First-principles data

With r²SCAN, we obtain for a (102)-oriented surface of Zr₆RuO (P1̄) an E_surf of 1.80 J m⁻². With HSE06, we obtain for Mg₂TiGeO₆ (R3) a calculated band gap of 5.03 eV. With r²SCAN, we obtain for VW2ReO12 (P-1) a bulk modulus of 42 GPa. With a learned potential, on slabs that it relaxed and DFT didn't, we obtain for CdGa₂GeAs₄ (I4̄2m) an area-weighted surface energy of the Wulff shape (MLIP-relaxed slabs, no DFT relaxation) of 0.82 J m⁻², a Wulff area fraction of the main facet family from slabs relaxed with a machine-learning potential but not with DFT of 45 %, an equilibrium crystal shape (ECS) flatness (slabs relaxed by ML potential, not DFT) of 1.01, an elongation of the Wulff construction from slabs optimized with a machine learning interatomic potential but not with DFT of 1 and a Wulff shape sphericity (MLIP-relaxed slabs, no DFT relaxation) of 0.95. With r2SCAN+rVV10, we obtain for InAlN₂ (Cm) a D_calc of 5.57 g/cm³, an E_compound − E_competing phases of 22 meV per atom and a cohesive energy (E_coh) of 4.89 eV/atom. With r2SCAN+rVV10, we obtain for CuGaCOCl₄ (P1̄) a calculated band gap of 3.73 eV. Calculations on HgCd₂ZnTe₄ (P4̄m2) with r2SCAN+rVV10 yield a D_calc of 6.31 g/cm³, an E_compound − E_competing phases of 13 meV per atom and a cohesive energy (E_coh) of 2.31 eV/atom. Calculations on TiSiAs (P4/nmm) with r2SCAN, quasi-harmonic to first order yield an α_V/3 at room temperature (r2SCAN) of 10.2 ppm/K, an average linear thermal expansion coefficient from 300 to 1000 K calculated with r2SCAN of 11.2 ppm/K, an average Grüneisen parameter at room temperature (r2SCAN) of 1.69, a r2SCAN thermal pressure coefficient at room temperature of 4.00 MPa/K, a linear thermal expansion coefficient along the a axis at room temperature (r2SCAN) of 11.1 ppm/K and a r2SCAN b-axis CTE at room temperature of 11.1 ppm/K.